Simulation summary

La3BiO6 (space group R-3, #148) was studied in r²SCAN, where its band gap pressure coefficient equals -1.9 meV/GPa, its theoretical derivative of the band gap with respect to ln V equals 0.23 eV, its theoretical dE_g^dir/d ln V equals -0.09 eV and its bulk modulus (K) equals 120 GPa.